{"compound": "ZrHfS4", "space_group": "P1", "method": "PBEsol", "remark": "doubtful: it includes the strain energy of another functional's geometry", "total energy minus that of the C2/m configuration in which 33% of pairs are unlike [meV atom⁻¹]": 0.171}